## Ba₂HfO₂S₂ (I4/mmm)
r²SCAN results
valence-band hole effective mass within the ab plane: 0.66 m_0
m*_h,∥c: 1.3 m_0

## BaEr2Si3O10 (P21/m)
r²SCAN results
m_h* along b: 5.4 m_0
hole effective mass m_h* at 13° to the [101̄] axis: 8.0 m_0
hole effective mass along [101]: 11 m_0

## sodium chromium titanium sulfide (Na₄CrTi₃S₈) (R3m)
r²SCAN results
valence-band hole effective mass within the ab plane: 2.5 m_0
m*_h,∥c: 5.6 m_0

## C₁₂H₁₅Cl₂O₄P (P2₁)
r²SCAN+rVV10 results
m*_h,∥c: 7.1 m_0
m_h* along b: 36 m_0
effective mass of holes normal to the (100) plane: 44 m_0

## CsLa3CBr6 (C2/m)
r²SCAN+rVV10 results
hole effective mass at 21° from the a axis: 0.29 m_0
hole effective mass at 21° from the normal to the ab plane: 0.43 m_0

## CaLaAgSe3 (Cmcm)
r²SCAN+rVV10 results
m*_h,∥c: 0.66 m_0
hole effective mass along a: 1.4 m_0
m_h* along b: 2.1 m_0

## PtSi₃As₂ (P1)
r²SCAN results
hole effective mass m_h* at 17° to the [101] axis: 0.16 m_0
hole effective mass m_h* at 19° to the [11̄0] axis: 0.62 m_0
hole effective mass m_h* at 18° to the [111̄] axis: 0.78 m_0

## RuBrF₃ (Cmmm)
r²SCAN+rVV10 results
m*_h,∥c: 1.0 m_0
hole effective mass along a: 5.1 m_0

## NpOCl (R3̄m)
r²SCAN+rVV10 results
valence-band hole effective mass within the ab plane: 7.4 m_0
m*_h,∥c: 45 m_0

## thallium yttrium neptunium chloride (Tl₂YNpCl₈) (P2/m)
r²SCAN+rVV10 results
hole effective mass at 8° from the normal to the bc plane: 21 m_0

## Ba2Bi2O7 (Imma)
r²SCAN results
m*_h,∥c: 1.1 m_0
m_h* along b: 2.9 m_0
hole effective mass along a: 9.0 m_0

## TlPbSbBr6 (P-31c)
r²SCAN+rVV10 results
valence-band hole effective mass within the ab plane: 0.62 m_0
m*_h,∥c: 0.57 m_0

## RbMgZnBr5 (C2/c)
r²SCAN+rVV10 results
hole effective mass m_h* at 7° to the [101] axis: 1.6 m_0
m_h* along b: 5.2 m_0
hole effective mass m_h* at 10° to the [101̄] axis: 6.9 m_0

## ordered SnSe₀.₅S₁.₅ (Cm)
r²SCAN+rVV10 results
m_h* along b: 0.29 m_0
hole effective mass m_h* at 30° to the [101] axis: 2.8 m_0
hole effective mass m_h* at 13° to the [101̄] axis: 12 m_0

## SrBePF (P4/nmm)
r²SCAN results
valence-band hole effective mass within the ab plane: 0.36 m_0

## lanthanum silver tin selenide (LaAgSnSe₃) (P2₁/m)
r²SCAN+rVV10 results
m_h* along b: 0.30 m_0
hole effective mass at 16° from the a axis: 0.37 m_0
hole effective mass at 16° from the normal to the ab plane: 3.1 m_0